{"compound": "Ag4CuGaAs", "space_group": "P4/mmm", "method": "SevenNet-0 (machine-learned potential)", "remark": "doubtful: it relaxed to a cell whose proportions differ from the given one's by over 8%", "wavenumber of the lowest-lying optical phonon at the Brillouin zone centre (negative if imaginary) [cm-1]": 53.30}
{"compound": "TiSnS2Se2", "space_group": "P1", "method": "optB88-vdW", "DOS within ~0.4 eV of EF [states/eV per atom]": 0.287}
{"compound": "AgAuInBS4", "space_group": "I-4", "method": "PET-MAD-S 1.6 (machine-learned potential)", "formation energy [eV atom⁻¹]": -0.40}
{"compound": "Co2NiGe3", "space_group": "C2/m", "method": "r²SCAN", "remark": "doubtful: it relaxed to a cell whose proportions differ from the given one's by over 8%", "calculated band gap [eV]": 0.00}
{"compound": "L12-ordered Au3Cu", "system": "-2% biaxial strain in the (110) plane", "method": "HSE06", "wavenumber of the lowest-lying optical phonon at the Brillouin zone centre (negative if imaginary) [cm-1]": 79.04}
{"compound": "WRu3Cu2", "space_group": "P4/mmm", "method": "PET-OMAD-S (machine-learned potential)", "remark": "without LO-TO splitting", "top zone-centre optical mode [cm-1]": 252}
{"compound": "anti-ReO3 cuprous nitride", "system": "+2.25% biaxial strain in the (001) plane", "method": "PBEsol+D3(BJ)", "calculated smallest direct gap [eV]": 0.649, "observed": "Cu3N (Pm-3m): smallest direct gap 2.15 eV (film, deposited in pure N2 at 5.0 Pa, Tauc plot)"}
{"compound": "NiFBr", "space_group": "P2_1/m", "method": "HISS", "net spin moment [μB per atom]": 0.67}
{"compound": "ordered Ta0.25Nb0.75Se2", "space_group": "R-3m", "method": "r²SCAN+rVV10", "calculated band gap [eV]": 0.00}
{"compound": "Rb2GaScO4", "space_group": "P2/m", "method": "PBEsol", "Voigt–Reuss–Hill shear modulus [GPa]": 56.89, "polycrystalline Young's modulus (Hill) [GPa]": 145.2, "Poisson's ratio νH in the Hill approximation": 0.276, "polycrystalline longitudinal elastic wave velocity vl [km s⁻¹]": 5.895, "transverse wave speed cT in a polycrystalline solid [km s⁻¹]": 3.278}
{"compound": "Pb3SnS4", "space_group": "C2/m", "method": "r²SCAN+SOC", "average volume per atom [Å3/atom]": 25.9}
{"compound": "LaScNi2Sn2", "space_group": "P-3m1", "method": "HISS", "wavenumber of the lowest-lying optical phonon at the Brillouin zone centre (negative if imaginary) [cm-1]": 94.46}
{"compound": "ZnCd3STe3", "space_group": "R3m", "method": "HSE06", "electron effective mass [m_e]": 0.13}
{"compound": "AuGaS2", "space_group": "I-42d", "method": "PET-MAD-S 1.6 (machine-learned potential)", "wavenumber of the lowest-lying optical phonon at the Brillouin zone centre (negative if imaginary) [cm-1]": -51.35}
{"compound": "ScYN2", "space_group": "Pmmn", "method": "r²SCAN", "remark": "doubtful", "electron effective mass [m_e]": 0.22}
{"compound": "YFe2Si2", "space_group": "I4/mmm", "method": "PET-OMAD-S (machine-learned potential)", "stiffness matrix element C44 [GPa]": 88.12, "Poisson's ratio νH in the Hill approximation": 0.270, "polycrystalline longitudinal elastic wave velocity vl [km s⁻¹]": 6.450, "transverse wave speed cT in a polycrystalline solid [km s⁻¹]": 3.619, "θD from the mean sound velocity [K]": 492.0}
{"compound": "AgCuSc2Se4", "space_group": "I-42m", "system": "-0.75% uniaxial strain along [001]", "method": "HSE06", "calculated band gap [eV]": 2.34}
{"compound": "Pd2In", "space_group": "P-1", "method": "HSE06", "DOS within ~0.4 eV of EF [states/eV per atom]": 0.250}
{"compound": "Ti4MoPd3", "space_group": "P4/mmm", "method": "HISS", "calculated band gap [eV]": 0.00}
{"compound": "AgZnInS3", "space_group": "Cm", "method": "PET-OMat-S (machine-learned potential)", "average volume per atom [Å3/atom]": 23.4}
{"compound": "Hf2NbN2", "space_group": "R-3m", "method": "PET-MAD-S 1.6 (machine-learned potential)", "formation energy [eV atom⁻¹]": -1.29}
{"compound": "Mg4S2SeTe", "space_group": "Cm", "method": "PBEsol", "wavenumber of the lowest-lying optical phonon at the Brillouin zone centre (negative if imaginary) [cm-1]": 46.70}
{"compound": "Ag4PbSiS6", "space_group": "Cm", "method": "LDA", "bulk modulus B0 [GPa]": 61}
{"compound": "RbVOBr4", "space_group": "C2", "method": "SOGGA", "remark": "doubtful", "electron effective mass [m_e]": 2.48}